{"compound": "SrPdIrO6", "space_group": "P-31c", "method": "r2SCAN and HSE06", "electronic permittivity": 6.76, "ionic permittivity": 6.93, "refractive index": 2.60, "birefringence": 0.952, "reflectance below the gap": 0.198, "electronic polarisability [Å³ per formula unit]": 19.7}
{"compound": "Cu3TaSe2S2", "space_group": "Cmm2", "system": "p-type carriers", "method": "r2SCAN + SOC", "Seebeck coefficient at 300 K (doping 1e+18 per cm³) [μV/K]": 546, "Seebeck coefficient at 300 K (doping 1e+19 per cm³) [μV/K]": 354, "Seebeck coefficient at 300 K (doping 1e+20 per cm³) [μV/K]": 189, "Seebeck coefficient at 300 K (doping 1e+21 per cm³) [μV/K]": 72}
{"compound": "titanium aluminum carbide 312", "space_group": "P63/mmc", "method": "HSE06 + SOC", "undoped Seebeck coefficient (a, 300 K) [μV/K]": 9, "undoped Seebeck coefficient (a, 600 K) [μV/K]": 13, "undoped Seebeck coefficient (a, 900 K) [μV/K]": 15}
{"compound": "ZnSiP", "space_group": "C2/m", "method": "r2SCAN + SOC", "remark": "The undoped crystal's own electrons and holes change the coefficient by 10 μV/K or more up to 10¹⁹ per cm³ at 300 K, up to 10²⁰ at 600 K and up to 10²⁰ at 900 K, and the second set's often at heavier doping and lower temperature too. Those values, of which some even have their sign reversed, hang on the overlap, and on giving electrons and holes the same relaxation time. r2SCAN can close a real gap. HSE06 gives these bands a gap of 0.37 eV", "undoped conductivity over relaxation time (third, 300 K) [×10¹⁸ per Ω m s]": 0.25, "undoped conductivity over relaxation time (third, 600 K) [×10¹⁸ per Ω m s]": 0.75, "undoped conductivity over relaxation time (third, 900 K) [×10¹⁸ per Ω m s]": 2.0}
{"compound": "Ti2Pt2InBi", "space_group": "I-42d", "method": "r2SCAN + SOC", "remark": "The undoped crystal's own electrons and holes change the coefficient by 10 μV/K or more up to 10¹⁸ per cm³ at 600 K and up to 10¹⁹ at 900 K, and the second set's often at heavier doping and lower temperature too. Those values hang on the gap, and on giving electrons and holes the same relaxation time", "undoped Seebeck coefficient with scattering by density of states (600 K) [μV/K]": 463, "undoped Seebeck coefficient with scattering by density of states (900 K) [μV/K]": 352}
{"compound": "sodium cuprate(III)", "space_group": "C2/m", "method": "r2SCAN", "vibrational free energy (50 K) [meV/atom]": 64, "vibrational free energy (100 K) [meV/atom]": 63, "vibrational free energy (200 K) [meV/atom]": 53, "vibrational free energy (298 K) [meV/atom]": 36, "vibrational free energy (600 K) [meV/atom]": -52, "vibrational free energy (1000 K) [meV/atom]": -225}
{"compound": "Ba3CoRu2O9", "space_group": "Cmcm", "method": "r2SCAN+U", "highest phonon frequency [cm-1]": 736, "mean phonon frequency [cm-1]": 301, "Debye temperature of the mean phonon frequency [K]": 577, "widest phonon gap [cm-1]": 17, "zero point energy [meV/atom]": 55.9, "isochoric specific heat at 298 K [J/(g K)]": 0.374}
{"compound": "rock salt potassium iodide", "system": "p-type carriers", "method": "HSE06 + SOC", "Seebeck coefficient at 300 K (doping 1e+18 per cm³) [μV/K]": 607, "Seebeck coefficient at 300 K (doping 1e+19 per cm³) [μV/K]": 409, "Seebeck coefficient at 300 K (doping 1e+20 per cm³) [μV/K]": 219, "Seebeck coefficient at 300 K (doping 1e+21 per cm³) [μV/K]": 74}
{"compound": "MgNb4O10", "space_group": "P1", "system": "conduction electrons", "method": "HSE06 + SOC", "highest power factor over relaxation time (300 K) [×10¹⁰ W/(m K² s)]": 13, "highest power factor over relaxation time (600 K) [×10¹⁰ W/(m K² s)]": 26, "highest power factor over relaxation time (900 K) [×10¹⁰ W/(m K² s)]": 36}
{"compound": "NdZnPO", "space_group": "R-3m", "system": "T/K = 300", "method": "r2SCAN", "frequency below which heat is carried in 100 nm grains (50%) [cm-1]": 79, "frequency below which heat is carried in 100 nm grains (90%) [cm-1]": 141}
{"compound": "ordered Cu3Ta0.5Nb0.5Te4", "space_group": "P-4m2", "method": "r2SCAN+rVV10", "rms displacement along one axis at 298 K (Cu) [Å]": 0.115, "rms displacement along one axis at 298 K (Ta) [Å]": 0.084, "rms displacement along one axis at 298 K (Nb) [Å]": 0.083, "rms displacement along one axis at 298 K (Te) [Å]": 0.101}
{"compound": "ordered SrSe0.25S0.75", "space_group": "C2/m", "method": "r2SCAN+rVV10 and r2SCAN", "hole Frohlich coupling": 2.27, "hole polaron binding [meV]": 78, "hole polaron mass [m_e]": 1.2, "mean longitudinal polar phonon [meV]": 33}
{"compound": "patrónite (vanadium tetrasulfide)", "method": "r2SCAN+rVV10", "highest mode slope [cm-1/GPa]": 0.1, "highest mode Gruneisen parameter": 0.00, "least Gruneisen parameter of modes from 50 cm-1": -0.1, "bulk modulus [GPa]": 18}
{"compound": "GeSiSe3", "space_group": "C2/m", "method": "r2SCAN and r2SCAN+rVV10", "highest polar longitudinal frequency [cm-1]": 496}
{"compound": "NaCdSb", "space_group": "Pnma", "system": "p-type carriers", "method": "r2SCAN + SOC", "remark": "The undoped crystal's own electrons and holes change the coefficient by 10 μV/K or more up to 10¹⁸ per cm³ at 300 K, up to 10¹⁹ at 600 K and up to 10²⁰ at 900 K, and the second set's often at heavier doping and lower temperature too. Those values, of which some even have their sign reversed, hang on the gap, and on giving electrons and holes the same relaxation time. r2SCAN usually makes a gap too narrow. HSE06 gives these bands a gap of 0.43 eV", "Seebeck coefficient at 300 K (doping 1e+18 per cm³) [μV/K]": 385, "Seebeck coefficient at 300 K (doping 1e+19 per cm³) [μV/K]": 224, "Seebeck coefficient at 300 K (doping 1e+20 per cm³) [μV/K]": 99, "Seebeck coefficient at 300 K (doping 1e+21 per cm³) [μV/K]": 25}
{"compound": "Ta2Si", "space_group": "I4/mcm", "method": "r2SCAN", "rms displacement along one axis at 298 K (Ta) [Å]": 0.054, "rms displacement along one axis at 298 K (Si) [Å]": 0.057}
{"compound": "HfO2", "space_group": "Pca21", "system": "electrons", "method": "HSE06 + SOC", "Seebeck coefficient at 600 K (doping 1e+18 per cm³) [μV/K]": -774, "Seebeck coefficient at 600 K (doping 1e+19 per cm³) [μV/K]": -575, "Seebeck coefficient at 600 K (doping 1e+20 per cm³) [μV/K]": -378, "Seebeck coefficient at 600 K (doping 1e+21 per cm³) [μV/K]": -191}
{"compound": "SrLa4Si3O13", "space_group": "P63", "method": "HSE06", "electronic permittivity": 3.35, "refractive index": 1.83, "birefringence": 0.020, "reflectance below the gap": 0.086, "electronic polarisability [Å³ per formula unit]": 31.0, "experiment": "SrLa4Si3O13 (P63/m): refractive index = 1.792 (single crystal, in the basal plane, Nd-doped laser crystal)"}
{"compound": "alpha-manganese oxyhydroxide", "method": "r2SCAN+U and HSE06", "strongest infrared line [cm-1]": 2891, "strongest infrared line's intensity [km/mol]": 3745, "total infrared intensity [km/mol]": 5880, "highest polar longitudinal frequency [cm-1]": 3115}
{"compound": "ScTi2N3", "space_group": "Immm", "method": "r2SCAN", "mean on site force constant (Sc) [N/m]": 281, "mean on site force constant (Ti) [N/m]": 191, "mean on site force constant (N) [N/m]": 226}
{"compound": "ordered Hg0.5Cd0.5O", "space_group": "R-3m", "method": "r2SCAN", "electron Frohlich coupling": 0.817, "electron polaron binding [meV]": 38, "electron polaron mass [m_e]": 0.38, "mean longitudinal polar phonon [meV]": 47}
{"compound": "CaAl9ZrO15(BO3)", "space_group": "P63/m", "system": "T/K = 600", "method": "r2SCAN", "lattice thermal conductivity [W/(m K)]": 3.9, "isotopically pure lattice thermal conductivity [W/(m K)]": 3.9, "lattice thermal conductivity in 100 nm grains [W/(m K)]": 3.5, "lattice thermal diffusivity [mm²/s]": 0.99, "isochoric heat capacity [MJ/(m³ K)]": 3.91, "heat capacity weighted anharmonic linewidth percent of frequency": 2.8}
{"compound": "Sb3O4F", "space_group": "P21/c", "system": "conduction electrons", "method": "r2SCAN + SOC", "Seebeck coefficient at 600 K (doping 1e+18 per cm³) [μV/K]": -663, "Seebeck coefficient at 600 K (doping 1e+19 per cm³) [μV/K]": -465, "Seebeck coefficient at 600 K (doping 1e+20 per cm³) [μV/K]": -268, "Seebeck coefficient at 600 K (doping 1e+21 per cm³) [μV/K]": -103}
{"compound": "La2B4O9", "space_group": "P-1", "system": "p-type carriers", "method": "r2SCAN + SOC", "remark": "The holes are so heavy that they may hop rather than move in bands, which the calculation assumes", "Seebeck coefficient at 900 K (doping 1e+18 per cm³) [μV/K]": 822, "Seebeck coefficient at 900 K (doping 1e+19 per cm³) [μV/K]": 624, "Seebeck coefficient at 900 K (doping 1e+20 per cm³) [μV/K]": 426, "Seebeck coefficient at 900 K (doping 1e+21 per cm³) [μV/K]": 229}